{"compound": "MoW3", "space_group": "Cmcm", "method": "PBEsol+DMFT", "max. long-lived d moment (PM state) [Bohr magnetons]": 0.037, "largest instantaneous d-electron local moment [Bohr magnetons]": 1.710, "quasiparticle mass enhancement 1/Z": 1.024}
{"compound": "ZnRhHf4", "space_group": "P4/mmm", "method": "PBEsol+DMFT", "max. long-lived d moment (PM state) [Bohr magnetons]": 0.064, "largest instantaneous d-electron local moment [Bohr magnetons]": 1.219, "quasiparticle mass enhancement 1/Z": 1.024}